First-principles data

| crystal | system | theory | remark | min E$_{seg}$ vs. substitutional solute in bulk Si (E$_{seg}$ < 0: segregation favored) [eV] |
|---|---|---|---|---|
| As substituting for Si at the Σ7 (321)[-111] symmetric tilt grain boundary in diamond-cubic Si | in charge state +1, with 1.66 nm² of boundary area per solute atom | DFT-PBEsol | not checked against measurements; no finite-size charge correction | -0.28 |